Simulation summary

* amorphous In-Ga-Zn oxide (In:Ga:Zn = 1:1:4), Zn atom (bonded to 4 O; 3.97 Å from the defect) at an O vacancy holding two H (charge 0; as two H on metals; the missing O was bonded to 4 Zn; nearest metals Zn at 1.9 Å, Zn at 2.0 Å, Zn at 2.1 Å, Zn at 2.1 Å and Zn at 3.7 Å): r2SCAN (remark: such values missed their lab check; a learned potential made the glass; includes a lasting rearrangement of the glass) ⁶⁷Zn quadrupolar coupling constant C_Q 25.2 MHz, EFG asymmetry parameter η 0.65
* reduced-density amorphous InGaZnO4 (ρ = 5.53 g cm⁻³), Zn atom (bonded to 4 O; 3.32 Å from the defect) at an O vacancy (charge 0; the missing O was bonded to 1 In and 2 Ga; nearest metals Ga at 1.5 Å, In at 1.7 Å, Ga at 2.5 Å, Zn at 3.3 Å and In at 3.4 Å): LAK on r2SCAN geometries (remark: such values missed their lab check; a learned potential made the glass) ⁶⁷Zn quadrupolar coupling constant C_Q 21.1 MHz
* amorphous Ga-Zn mixed oxide with a molar Ga-to-Zn ratio of 1:2, Zn atom (bonded to 4 O; 3.01 Å from the defect) at interstitial H (charge -1; as a hydroxyl; nearest metals Ga at 2.4 Å, Zn at 2.5 Å, Zn at 2.5 Å, Zn at 2.6 Å and Zn at 3.0 Å): HSE06 on r2SCAN geometries (remark: such values missed their lab check; a learned potential made the glass; it may ionize in a larger cell; metals trap two of the electrons, and in HSE06 such forms are almost never as stable as charge +1) ⁶⁷Zn quadrupolar coupling constant C_Q -9.2 MHz
* amorphous In-Ga-Zn oxide (In:Ga:Zn = 1:3:2), Zn atom (bonded to 5 O; 3.90 Å from the defect) at an O vacancy holding two H (charge 0; as two H on metals; the missing O was bonded to 2 In and 1 Ga; nearest metals In at 1.8 Å, Ga at 1.8 Å, In at 2.3 Å, Ga at 3.1 Å and Ga at 3.2 Å): LAK on r2SCAN geometries (remark: such values missed their lab check; a learned potential made the glass) ⁶⁷Zn quadrupolar coupling constant C_Q -14.0 MHz